Calculated properties

| Crystal | Space group | Case | Method | Remark | Mean nearest-neighbor separation [angstrom] | Film thickness measured between the outermost atomic centers [angstrom] | Separation of the closest pair of atoms [angstrom] |
|---|---|---|---|---|---|---|---|
| La$_2$Ni$_2$Ga(010) surface | C2/c, #15 | 11.0-Å-thick slab | DFT-r2SCAN | - | 2.607 | 9.840 | 2.333 |
| Ni4Cu5 | I4/mmm | (100) surface, 11.2 Å film | DFT-r2SCAN | - | 2.420 | 9.853 | 2.303 |
| NiAgZn$_4$(100) surface | C2/m, #12 | 12.9-Å-thick slab | DFT-r2SCAN | - | 2.500 | 11.16 | 2.423 |
| Ag$_3$Cu$_2$(101) surface | P4/mmm, #123 | 11.1-Å-thick slab | DFT-r2SCAN | - | 2.619 | 10.70 | 2.415 |
| YInSn | P3m1 | (11-20) surface, 6.9 Å film | DFT-r2SCAN | - | 3.009 | 5.546 | 2.801 |
| HfTiNi2Si2 | R3m | (11-20) surface, 4.0 Å film | DFT-r2SCAN | - | 2.295 | 1.958 | 2.204 |
| Mo$_2$GeSi$_3$(110) surface | P4mm, #99 | 4.6-Å-thick slab | DFT-r2SCAN | - | 2.511 | 2.662 | 2.476 |
| YMnVSi2 | I-4m2 | (100) surface, 3.8 Å film | DFT-PBEsol | doubtful | 2.471 | 2.889 | 2.365 |